Calculated properties

Li2Pb (#227) was studied in r2SCAN, where its density of states N(E) averaged over approximately EF ± 0.2 eV equals 0.424 states/eV per atom.
A freestanding sheet of NbSSe (same cell size and shape as MoSSe) was studied in LDA, where its density of states N(E) averaged over approximately EF ± 0.2 eV equals 0.970 states/eV per atom.
Sr2RuNbO6 (#87) was studied in r2SCAN, where its density of states N(E) averaged over approximately EF ± 0.2 eV equals 0.292 states/eV per atom, its spin polarization near the Fermi level equals -99.65 % and its largest local magnetic moment (spin contribution) equals 0.802 Bohr magnetons.
Within optB86b-vdW, LiCu4PAs2 (#123) (at a pressure of 4 GPa) is found to have a density of states N(E) averaged over approximately EF ± 0.2 eV of 0.454 states/eV per atom.
Within r2SCAN, fcc palladium (at a pressure of 6 GPa) is found to have a density of states N(E) averaged over approximately EF ± 0.2 eV of 2.006 states/eV per atom, an average Fermi velocity of 3.030 10⁵ m/s and a melting temperature of 1854 K. Measurements on Pd (Fm-3m) at ambient pressure find a melting point of 1828 K (99.5% pure).
Within LDA, BiNiSe3 (C2/m) (at 4.5 GPa) is found to have a density of states N(E) averaged over approximately EF ± 0.2 eV of 0.516 states/eV per atom.
Fe3Co3Si2 (#160) (-1.5% equibiaxial strain in (0001)) was studied in LDA (remark: doubtful), where its density of states N(E) averaged over approximately EF ± 0.2 eV equals 0.389 states/eV per atom and its spin polarization near the Fermi level equals 8.21 %.
Mg2PbPBr3 (#123) was studied in PBE+D3, where its density of states N(E) averaged over approximately EF ± 0.2 eV equals 0.122 states/eV per atom.
Pd2RuIrGe2 (#187) was studied in PBE, where its density of states N(E) averaged over approximately EF ± 0.2 eV equals 0.727 states/eV per atom.
Ru3Rh (#221) (+3% equibiaxial strain in (110)) was studied in PBE, where its density of states N(E) averaged over approximately EF ± 0.2 eV equals 1.117 states/eV per atom, its average Fermi velocity equals 5.496 10⁵ m/s, its elastic strain energy equals 47.34 meV/atom and its average of the two in-plane principal stresses (tension taken as positive) equals 16.93 GPa.
Within r2SCAN, VNiGe2Si2 (#22) is found to have a density of states N(E) averaged over approximately EF ± 0.2 eV of 0.719 states/eV per atom.
Ir4GeSi3 (#6) was studied in AM05, where its density of states N(E) averaged over approximately EF ± 0.2 eV equals 0.479 states/eV per atom.